Computed values

[HSE06] chalcopyrite ZnSnSb2, -2% uniaxial strain along [110]: theoretical band-gap energy = 0.42 eV [lab value: unstrained ZnSnSb2 (chalcopyrite, I-42d): band gap = 0.4 eV]
[HSE06] BaRuAs2 [R-3m]: theoretical band-gap energy = 0.00 eV